First-principles data

| formula | system | method | remark | result |
|---|---|---|---|---|
| substitutional bismuth on an tungsten site in a-Ta40W35Si25 | arithmetic mean over sites | PBEsol on r2SCAN geometries | not checked against measurements; a learned potential made the glass; only 1 site gave a value; sites were chosen for an easy hop of the host's atom | E_m (hop into adjacent W vacancy) 0.20 eV |
| substitutional phosphorus on an tungsten site in a-W2C | arithmetic mean over sites | RPBE on r2SCAN geometries | not checked against measurements; a learned potential made the glass; some hops end in hardly any well; only 2 sites gave a value; sites were chosen for an easy hop of the host's atom | E_m (hop into adjacent W vacancy) 0.76 eV; vacancy-assisted diffusion activation energy measured from the W self-diffusion value (difference of migration barriers, less the binding to the vacancy) 0.75 eV |
| substitutional antimony on an tungsten site in a-W2C | arithmetic mean over sites | PBEsol on r2SCAN geometries | not checked against measurements; a learned potential made the glass; only 1 site gave a value; sites were chosen for an easy hop of the host's atom | E_m (hop into adjacent W vacancy) 0.70 eV; vacancy-assisted diffusion activation energy measured from the W self-diffusion value (difference of migration barriers, less the binding to the vacancy) 0.30 eV |
| substitutional platinum on an tungsten site in a-W39Si23N38 | arithmetic mean over sites | RPBE on r2SCAN geometries | not checked against measurements; a learned potential made the glass; sites were chosen for an easy hop of the host's atom | E_m (hop into adjacent W vacancy) 1.16 eV |